Computed values

Calculations on YSc₂Ga₂N₅ in R3m, rhombohedral with LDA yield a harmonic average of the effective mass of holes over crystal directions of 0.659 m_0.

With GGA-PBEsol, we obtain for Ta₂NbN₃ in Imm2, orthorhombic (uniaxial strain ∥ [001]: +1.2%) a N(E) within ~0.4 eV of EF of 0.083 states/eV per atom, an energy relative to the unstrained structure of 2.620 meV per atom and a σ_uniaxial (tensile > 0) of 6.630 GPa.

With PBE+D4, we obtain for AgBiOTe in P4/nmm a formation energy per atom of -0.63 eV per atom.

Calculations on a nanosheet of GeBiInSe₄ with r²SCAN yield a VBM depth below vacuum of 5.92 eV.

With WC, we obtain for YScN₂ in I4₁/amd, tetragonal (remark: doubtful: the gap is so narrow that the bands may be crossed or inverted) a computed E_gap of 0.04 eV.

With GGA-PBE, we obtain for ordered Nb₀.₅Ta₀.₅C in R3̄m, rhombohedral (in the NbVC₂ lattice) a N(E) within ~0.2 eV of EF of 0.311 states/eV per atom and a mean carrier speed at the Fermi energy of 7.963 10⁵ m/s.

With GGA-PBEsol, we obtain for Ba₂SnPbO₆ in P4/mmm, tetragonal (at 5 GPa) an a of 4.162 Å, a unit cell dimension c of 8.334 Å, a mass density of 8.011 g/cc, an average nearest-neighbour interatomic distance of 2.229 Å, a smallest first-neighbour distance of barium of 2.913 Å and a longest Ba–X distance (X = first-shell neighbor) of 2.977 Å.

With GGA-PBEsol, we obtain for ZrSiC₂ in R3m, rhombohedral a formation energy per atom of 0.03 eV per atom.

With r²SCAN, we obtain for Pb₂BiNbO₆ in P4/mmm, tetragonal a N(E) within ~0.2 eV of EF of 0.169 states/eV per atom.

Calculations on Cu2CoSnSe4 in Fmm2 (at 4.5 GPa) with GGA-PBEsol yield an a of 7.781 Å, a b of 7.840 Å, a unit cell dimension c of 10.80 Å, a mass density of 6.256 g/cc, an average nearest-neighbour interatomic distance of 2.325 Å and a smallest first-neighbour distance of tin of 2.592 Å. In experiments on Cu2CoSnSe4 (tetragonal, I-42m) at ambient pressure, the density is 5.6699 g/cm³ (X-ray density).

Calculations on SiGe3O8 in C2 with GLLB-SC yield a harmonic average of the effective mass of holes over crystal directions of 3.333 m_0.

Calculations on Zr₄Co₂In₅ in P2/m, monoclinic with GGA-PBE yield a formation energy per atom of -0.36 eV per atom.